harmonic transition-state theory on rev-vdW-DF2 run on MoO(CH2CHCHCH2)* dissociation into MoO* and CH2CHCHCH2* on Mo(110) (remark: this method missed its lab check on barriers; close to its periodic image, so may depend on the cell's size) finished: log10 of the forward rate constant in s⁻¹ (200 °C) = 2.9, log10 of the forward rate constant in s⁻¹ (300 °C) = 4.8, log10 of the forward rate constant in s⁻¹ (400 °C) = 6.1
harmonic transition-state theory on rev-vdW-DF2 run on reaction Ru(PhEt)(chd)* → Ru(cyclo[C(CHCH3)CHCHCHCHCH])(chd)* + H* on Ru(10-11), PhEt: ethylbenzene, chd: 1,3-cyclohexadiene (remark: this method missed its lab check on barriers) finished: log10 of the forward rate constant in s⁻¹ (200 °C) = 10.0, log10 of the forward rate constant in s⁻¹ (300 °C) = 10.6, log10 of the forward rate constant in s⁻¹ (400 °C) = 11.0, log10 of the backward rate constant in s⁻¹ (300 °C, per site at unit coverages) = -20.6, log10 of the reaction probability per collision from the gas (300 °C) = 0.0